* CdPb₄STe₄ (R3̄m, #166): mBEEF volume per atom 31.4 Å³/atom
* MgCaC₂N₄ (P2/m, #10): vdW-DF3-opt1 volume per atom 12.4 Å³/atom
* Cu₂GeSTe₂ (Imm2, #44), uniaxial strain ∥ [001]: -1.5%: PET-OMat-S (machine-learned potential) volume per atom 24.3 Å³/atom
* Cu₂AgIr (P4/mmm, #123), at p = 2.5 GPa: hybrid DFT (HSE06) volume per atom 13.7 Å³/atom